Calculated properties

When the (116) surface of CuIn2PS2 (I-4m2) (ending in InS over CuP, from the bulk band edges) is calculated with r2SCAN, the ionization potential is 4.90 eV.
We ran r2SCAN on the (110) facet of AgGaSeS (Cc) (terminated by Ag over Se, from the bulk band edges) and found that its ionization potential is 5.45 eV.
We ran HSE06 on the (010) facet of K₂Mn(SO₄)₂·2H₂O (P1̄) (terminated by H over O, from the bulk band edges) and found that its ionization potential is 6.71 eV.
When the (011̄) facet of C₂₂H₁₈CuLu₂N₂O₁₈ (P1̄) (terminated by H (out of CH) over 3 H (out of CH₄), C, CH (out of CH₄), C (out of CH) and H, from the bulk band edges) is calculated with HSE06, the ionization potential is 6.43 eV.
We ran HSE06 on the (110) surface of chalcopyrite AgGaS2 (I-42d) (ending in S over AgGa, from the bulk band edges) and found that its ionization potential is 6.53 eV.
When the (110) surface of Cu2MgSiTe3S (Cm) (ending in half a plane of Mg over Te, from the bulk band edges) is calculated with r²SCAN+rVV10, the ionization potential is 5.35 eV.
When the (101̄1) facet of huntite-type YAl₃(BO₃)₄ (terminated by O over O and B, from the bulk band edges) is calculated with r2SCAN, the ionization potential is 7.71 eV.
When the (0001) facet of MgIrF₆ (magnesium iridium fluoride) (R3̄) (terminated by a half layer of Mg over 3 F, from the bulk band edges) is calculated with r2SCAN, the ionization potential is 7.99 eV.
We ran HSE06 on the (001) facet of SmCuS₂ (samarium copper sulfide) (P2₁/c) (terminated by a half layer of S over Cu, from the bulk band edges) (remark: 4f levels left out) and found that its ionization potential is 5.82 eV.
When the (111̄) facet of MgH₄C₄O₆ (C2/c) (terminated by MgH over 2 O, from the bulk band edges) is calculated with r2SCAN, the ionization potential is 6.87 eV.
We ran r²SCAN+rVV10 on the (001) facet of AgCuCdGeSe₄ (I4̄) (terminated by a half layer of AgCu over 2 Se, from the bulk band edges) and found that its ionization potential is 4.87 eV.
When the (111) surface of Ag7PS6 (P213) (ending in S (out of Ag3S) over 3 Ag and Ag, from the bulk band edges) is calculated with HSE06, the ionization potential is 5.97 eV.
When the (011) facet of C₁₂H₈Ca₂O₆ (P2₁/c) (terminated by HO over H, CH, C (out of CH), C (out of CHO) and H₂O, from the bulk band edges) is calculated with r²SCAN+rVV10, the ionization potential is 6.12 eV.
We ran r2SCAN on the (112̄0) facet of Sm₃MnGaS₇ (samarium manganese gallium sulfide) (P6₃) (terminated by Sm over SmS₂, from the bulk band edges) (remark: 4f levels left out) and found that its ionization potential is 4.04 eV.
We ran HSE06 on the (100) facet of La₅CuTi₂O₇S₅ (Pnma) (terminated by S over O, from the bulk band edges) and found that its ionization potential is 5.27 eV.
We ran HSE06 on the (100) facet of AgPdAuF₆ (silver palladium gold fluoride) (P4₂nm) (terminated by F over 2 F, from the bulk band edges) and found that its ionization potential is 7.95 eV.
When the (711̄) facet of Al₄TiO₈ (aluminum titanium oxide) (C2/m) (terminated by Al₄TiO₈ over Al₄TiO₈, from the bulk band edges) is calculated with r2SCAN, the ionization potential is 7.95 eV.
When the (001) facet of ordered CdTe₀.₂₅Se₀.₇₅ (Pmm2) (terminated by a half layer of Cd over TeSe, from the bulk band edges) is calculated with r²SCAN+rVV10, the ionization potential is 5.38 eV.
We ran r2SCAN on the (13-1) surface of AgPtF5 (C2/c) (ending in half a plane of F over F, half a plane of F and F, from the bulk band edges) and found that its ionization potential is 7.64 eV.
We ran HSE06 on the (100) facet of Ba₃GeO₅ (I4/mcm) (terminated by Ba over 2 O, from the bulk band edges) and found that its ionization potential is 2.61 eV.
When the (110) facet of Ni₂Sc₂O₇ (nickel scandium oxide) (Fd3̄m) (terminated by a half layer of O over a half layer of NiSc, a half layer of O and NiScO₃, from the bulk band edges) is calculated with HSE06, the ionization potential is 7.51 eV.
We ran HSE06 on the (201) surface of K2SeBr6 (P4/mnc) (ending in half a plane of Br over half a plane of Br, half a plane of K2Br2, half a plane of Br, Se, half a plane of Br and K2Br2, from the bulk band edges) and found that its ionization potential is 6.98 eV.
We ran HSE06 on the (001) facet of CsC₂O₂ (C2/m) (terminated by Cs over 2 O, from the bulk band edges) and found that its ionization potential is 4.67 eV.
We ran r²SCAN+rVV10 on the (100) surface of Bi3PS3 (P21/m) (ending in S over Bi, from the bulk band edges) and found that its ionization potential is 5.24 eV.
When the (011̄) facet of NaMo₆Cl₁₃ (sodium molybdenum chloride) (P1̄) (terminated by Na (out of NaCl) over Cl (out of NaCl) and Cl, from the bulk band edges) is calculated with r²SCAN+U+rVV10, the ionization potential is 6.76 eV.
When the (100) surface of C3H9Cl3MnN2O2 (Pca21) (ending in H over H, from the bulk band edges) is calculated with HSE06, the ionization potential is 6.35 eV.
When the (100) surface of Rb3AuPb4 (Pmmn) (ending in Pb over Rb3AuPb2, from the bulk band edges) is calculated with r2SCAN, the ionization potential is 3.29 eV.
When the (111) facet of MnV₄Se₈ (manganese vanadium selenide) (F4̄3m) (terminated by V over 3 Se, from the bulk band edges) is calculated with HSE06, the ionization potential is 4.45 eV.
We ran HSE06 on the (100) facet of BiIn₂S₄ (bismuth indium sulfide) (P4/nnc) (terminated by 2 S over BiIn₂, from the bulk band edges) and found that its ionization potential is 6.74 eV.
We ran HSE06 on the (01-15) surface of CrBr3 (R-3) (ending in Br over Br, from the bulk band edges) and found that its ionization potential is 7.56 eV.
We ran HSE06 on the (010) facet of La₂AgP₂O (C2/m) (terminated by La₂AgP₂O over La₂AgP₂O, from the bulk band edges) and found that its ionization potential is 3.55 eV.
When the (10-1) surface of Ba4Si3Br2 (P21/c) (ending in Ba over Ba and Br, from the bulk band edges) is calculated with HSE06, the ionization potential is 2.02 eV.